Computed values

[DFT (r2SCAN)] Hf-Zr-Al compound Hf2Zr2Al3 (P6/mmm, No. 191): energy of formation = -0.47 eV/atom